| formula | symmetry | method | mass density [g/cc] | average nearest-neighbor distance ⟨d$_{NN}$⟩ [Å] | unit-cell edge length a [Å] | c [Å] | avg. NN distance at the W site (12 neighbors) [Å] |
|---|---|---|---|---|---|---|---|
| Ti$_{7}$W$_{6}$ | R$\bar{3}$m | r2SCAN | 10.82 | 2.670 | 5.213 | 28.14 | 2.837 |